First-principles data

Within PBE, a trigonal Ga<sub>2</sub>NP(11-20) slab [P3m1] (3.5 Å film) (remark: doubtful: it includes the strain energy of another functional's geometry) is found to have an E<sub>surf</sub> of 0.40 J m⁻².
a trigonal Cd<sub>2</sub>SrSb<sub>2</sub>(11-20) slab [P-3m1] (9.6 Å film) was studied in PET-OMat-S (machine-learned potential), where its E<sub>surf</sub> equals 0.40 J m⁻².
Within PW91, a MgO(110) slab (7.5 Å film) (remark: doubtful: it includes the strain energy of another functional's geometry) is found to have an E<sub>surf</sub> of 2.17 J m⁻². In the lab, MgO (Fm-3m) shows a surface energy of 1.2 J/m² (experimental).
a rhombohedral YNaS<sub>2</sub>(11-20) slab [R-3m] (5.9 Å film) was studied in rSCAN (remark: doubtful: it includes the strain energy of another functional's geometry), where its E<sub>surf</sub> equals 1.03 J m⁻².